Computed values

Q: What does DFT (r2SCAN) give for an extra oxygen atom in an interstitial position near the SiO₂/SiC(112̄0) boundary (4H polytype) (7.4 Å deep in the 4H-SiC at interface 2, 0 charge state bonded to 1 C + 1 Si, -2 charge state bonded to 4 Si) (remark: one site in one model; one charge is only metastable; the same calculation in HSE06 missed its lab check)?
A: The (0/-1) charge transition level above the VBM of 4H-SiC is 3.02 eV.